According to r²SCAN, monoclinic Sr$_2$Ag$_2$Al$_3$ (C2/m) has a real part of the dielectric constant at a wavelength of 633 nm of -5.9 and an imaginary dielectric function ε$_2$(633 nm) of 18.
At the r²SCAN level, tetragonal Zr$_2$V$_2$Ru (I4/mmm) shows an average volume per atom of 17.3 Å³ per atom.
At the r²SCAN level, rhombohedral Zr$_6$ON (R$\bar{3}$) shows a second-order elastic constant C$_{11}$ of 223 GPa, a second-order elastic constant C$_{12}$ of 104 GPa, a second-order elastic constant C$_{13}$ of 92.9 GPa, a second-order elastic constant C$_{33}$ of 224 GPa, a second-order elastic constant C$_{44}$ of 79.5 GPa and a second-order elastic constant C$_{14}$ of -17.0 GPa.
According to r²SCAN, Bi3CmRu4O14 (R-3m) has an average volume per atom of 12.5 Å³ per atom.
According to r2SCAN+rVV10, tetragonal La$_4$Cu$_3$Sb$_8$ (I$\bar{4}$2m) has a La 5d partial density of states at the Fermi level per eV per La atom of 0.23, a La 4f partial density of states at the Fermi level per eV per La atom of 0.098, a Cu 3d partial density of states at the Fermi level per eV per Cu atom of 0.12, a Sb 5s partial density of states at the Fermi level per eV per Sb atom of 0.029 and a Sb 5p partial density of states at the Fermi level per eV per Sb atom of 0.38.
According to r²SCAN, NiIr3Si2 (Pmc21) has a mean atoms-in-molecules (AIM) charge on Ni of 0.13 e, a mean atoms-in-molecules (AIM) charge on Ir of -1.04 e and a mean atoms-in-molecules (AIM) charge on Si of 1.49 e.
At the r2SCAN+rVV10 level, orthorhombic CaSn$_2$Te$_4$ (Cmcm) shows a mean atoms-in-molecules (AIM) charge on Ca of 1.47 e, a mean atoms-in-molecules (AIM) charge on Sn of 0.74 e and a mean atoms-in-molecules (AIM) charge on Te of -0.74 e.
According to r²SCAN, cubic Fr$_3$(NH$_3$)$_4$F$_3$ (I$\bar{4}$3d) has an electric field gradient V$_{zz}$ at H of 3.21 ×10²¹ V/m², an EFG asymmetry (H) of 0.13, a magnitude of e²qQ/h at the H site of 0.222 MHz, a maximum hydrogen nuclear quadrupole resonance (NQR) frequency of 0.174 MHz, an electric field gradient V$_{zz}$ at F of 0.69 ×10²¹ V/m² and an EFG asymmetry (F) of 0.00.